First-principles data

## Bi<sub>2</sub>Se<sub>3</sub> [Immm, #71]
r2SCAN+rVV10 results
lowest optic-mode frequency ω<sub>opt</sub>,min: -28 cm⁻¹
maximum zone-center phonon frequency with LO-TO splitting: 179 cm⁻¹

## RbBi<sub>3</sub>O<sub>4</sub>Cl<sub>2</sub> [P4/mmm, #123]
r2SCAN+rVV10 results
lowest optic-mode frequency ω<sub>opt</sub>,min: 40 cm⁻¹
maximum zone-center phonon frequency with LO-TO splitting: 516 cm⁻¹
total width of the hyperbolic bands: 264 cm⁻¹

## LaV<sub>2</sub>B<sub>6</sub> [Immm, #71]
r2SCAN meta-GGA results
lowest optic-mode frequency ω<sub>opt</sub>,min: 166 cm⁻¹
highest Γ-point phonon frequency without LO–TO splitting: 803 cm⁻¹
phonon ω<sub>rms</sub>: 518 cm⁻¹

## BaCaNCl [R3m, #160]
r2SCAN+rVV10 results
lowest optic-mode frequency ω<sub>opt</sub>,min: 93 cm⁻¹
maximum zone-center phonon frequency with LO-TO splitting: 482 cm⁻¹
total width of the hyperbolic bands: 267 cm⁻¹

## β-ZrNI
r2SCAN+rVV10 results
lowest optic-mode frequency ω<sub>opt</sub>,min: 65 cm⁻¹
maximum zone-center phonon frequency with LO-TO splitting: 666 cm⁻¹

## PdSi<sub>5</sub>P<sub>4</sub> [I-4, #82]
r2SCAN+rVV10 results
lowest optic-mode frequency ω<sub>opt</sub>,min: 119 cm⁻¹
maximum zone-center phonon frequency with LO-TO splitting: 521 cm⁻¹

## Cs<sub>6</sub>PtTe<sub>2</sub> [P-62m, #189]
r2SCAN+rVV10 results
lowest optic-mode frequency ω<sub>opt</sub>,min: 28 cm⁻¹
maximum zone-center phonon frequency with LO-TO splitting: 106 cm⁻¹

## NaAlSeS [Cc]
r2SCAN+rVV10 results
lowest optic-mode frequency ω<sub>opt</sub>,min: 72 cm⁻¹
maximum zone-center phonon frequency with LO-TO splitting: 499 cm⁻¹
frequency of Na vibrating in phase with its periodic images: 158 cm⁻¹

## TaOCl<sub>3</sub> [Immm, #71]
r2SCAN+rVV10 results
lowest optic-mode frequency ω<sub>opt</sub>,min: 40 cm⁻¹
maximum zone-center phonon frequency with LO-TO splitting: 827 cm⁻¹

## K<sub>2</sub>TlInTe<sub>4</sub> [I-42m, #121]
r2SCAN+rVV10 results
lowest optic-mode frequency ω<sub>opt</sub>,min: 40 cm⁻¹
maximum zone-center phonon frequency with LO-TO splitting: 181 cm⁻¹

## Sr<sub>2</sub>NF [R-3m, #166]
r2SCAN+rVV10 results
lowest optic-mode frequency ω<sub>opt</sub>,min: 111 cm⁻¹
maximum zone-center phonon frequency with LO-TO splitting: 486 cm⁻¹
total width of the hyperbolic bands: 292 cm⁻¹

## MoO3-II [P21/m]
r2SCAN+rVV10 results
lowest optic-mode frequency ω<sub>opt</sub>,min: 99 cm⁻¹
maximum zone-center phonon frequency with LO-TO splitting: 1061 cm⁻¹

## Ti(SCN)<sub>2</sub>Cl<sub>2</sub> [P-1, #2]
r2SCAN+D4 results
lowest optic-mode frequency ω<sub>opt</sub>,min: 46 cm⁻¹
maximum zone-center phonon frequency with LO-TO splitting: 2153 cm⁻¹
total width of the hyperbolic bands: 352 cm⁻¹
frequency of the softest polar mode: 76 cm⁻¹

## RbBeBr3 [Immm]
r2SCAN+rVV10 results
lowest optic-mode frequency ω<sub>opt</sub>,min: 20 cm⁻¹
maximum zone-center phonon frequency with LO-TO splitting: 603 cm⁻¹
total width of the hyperbolic bands: 105 cm⁻¹
frequency of the softest polar mode: 53 cm⁻¹

## LiBeBr3 [C2221]
r2SCAN+rVV10 results
lowest optic-mode frequency ω<sub>opt</sub>,min: 42 cm⁻¹
maximum zone-center phonon frequency with LO-TO splitting: 572 cm⁻¹
total width of the hyperbolic bands: 230 cm⁻¹
frequency of the softest polar mode: 302 cm⁻¹

## K<sub>6</sub>PdTe<sub>2</sub> [P-62m, #189]
r2SCAN+rVV10 results
lowest optic-mode frequency ω<sub>opt</sub>,min: 47 cm⁻¹
maximum zone-center phonon frequency with LO-TO splitting: 150 cm⁻¹

## TlScTe<sub>2</sub> [R-3m, #166]
r2SCAN+rVV10 results
lowest optic-mode frequency ω<sub>opt</sub>,min: 45 cm⁻¹
maximum zone-center phonon frequency with LO-TO splitting: 250 cm⁻¹
frequency of Tl vibrating in phase with its periodic images: 46 cm⁻¹

## Hf<sub>3</sub>Cl<sub>10</sub> [C2/m, #12]
r2SCAN+rVV10 results
lowest optic-mode frequency ω<sub>opt</sub>,min: 26 cm⁻¹
maximum zone-center phonon frequency with LO-TO splitting: 377 cm⁻¹

## VO<sub>2</sub>F [Cc, #9]
r2SCAN+rVV10 results
lowest optic-mode frequency ω<sub>opt</sub>,min: 111 cm⁻¹
maximum zone-center phonon frequency with LO-TO splitting: 1025 cm⁻¹

## NbO2(ClO2) [Cm]
r2SCAN+rVV10 results
lowest optic-mode frequency ω<sub>opt</sub>,min: -40 cm⁻¹
maximum zone-center phonon frequency with LO-TO splitting: 976 cm⁻¹

## NaInTe<sub>2</sub> [R-3m, #166]
r2SCAN+rVV10 results
lowest optic-mode frequency ω<sub>opt</sub>,min: 61 cm⁻¹
maximum zone-center phonon frequency with LO-TO splitting: 187 cm⁻¹

## Sc<sub>3</sub>CoC<sub>4</sub> [Immm, #71]
r2SCAN meta-GGA results
lowest optic-mode frequency ω<sub>opt</sub>,min: 222 cm⁻¹
highest Γ-point phonon frequency without LO–TO splitting: 1078 cm⁻¹
phonon ω<sub>rms</sub>: 479 cm⁻¹

## Na5SbS4Cl2 [Amm2]
r2SCAN+rVV10 results
lowest optic-mode frequency ω<sub>opt</sub>,min: 72 cm⁻¹
maximum zone-center phonon frequency with LO-TO splitting: 401 cm⁻¹
frequency of Na vibrating in phase with its periodic images: 167 cm⁻¹

## Ba3Zr2Se3S4 [I4/mmm]
r2SCAN+rVV10 results
lowest optic-mode frequency ω<sub>opt</sub>,min: 34 cm⁻¹
maximum zone-center phonon frequency with LO-TO splitting: 423 cm⁻¹

## RbCu<sub>4</sub>Se<sub>3</sub> [P4/mmm, #123]
r2SCAN+rVV10 results
lowest optic-mode frequency ω<sub>opt</sub>,min: 38 cm⁻¹
highest Γ-point phonon frequency without LO–TO splitting: 200 cm⁻¹
frequency of Rb vibrating in phase with its periodic images: 76 cm⁻¹

## ScTaS<sub>4</sub> [P2/c, #13]
r2SCAN+rVV10 results
lowest optic-mode frequency ω<sub>opt</sub>,min: 31 cm⁻¹
maximum zone-center phonon frequency with LO-TO splitting: 390 cm⁻¹

## K<sub>4</sub>HfTe<sub>3</sub>Cl<sub>2</sub> [P2<sub>1</sub>/m, #11]
r2SCAN+rVV10 results
lowest optic-mode frequency ω<sub>opt</sub>,min: 37 cm⁻¹
maximum zone-center phonon frequency with LO-TO splitting: 207 cm⁻¹

## TaO<sub>2</sub>(ClO<sub>2</sub>) [Pc, #7]
r2SCAN+rVV10 results
lowest optic-mode frequency ω<sub>opt</sub>,min: 68 cm⁻¹
maximum zone-center phonon frequency with LO-TO splitting: 989 cm⁻¹
total width of the hyperbolic bands: 584 cm⁻¹
frequency of the softest polar mode: 68 cm⁻¹

## PdAsP [Cc, #9]
r2SCAN+rVV10 results
lowest optic-mode frequency ω<sub>opt</sub>,min: 100 cm⁻¹
maximum zone-center phonon frequency with LO-TO splitting: 400 cm⁻¹

## NaPd<sub>3</sub>Tl<sub>5</sub> [P6/mmm, #191]
r2SCAN meta-GGA results
lowest optic-mode frequency ω<sub>opt</sub>,min: 28 cm⁻¹
highest Γ-point phonon frequency without LO–TO splitting: 197 cm⁻¹
frequency of Na vibrating in phase with its periodic images: 80 cm⁻¹

## TlBiSe2 [R-3m]
r2SCAN+rVV10 results
lowest optic-mode frequency ω<sub>opt</sub>,min: 44 cm⁻¹
maximum zone-center phonon frequency with LO-TO splitting: 160 cm⁻¹

## Ca(OCN)2 [C2/m]
r2SCAN+rVV10 results
lowest optic-mode frequency ω<sub>opt</sub>,min: 120 cm⁻¹
maximum zone-center phonon frequency with LO-TO splitting: 2365 cm⁻¹
total width of the hyperbolic bands: 339 cm⁻¹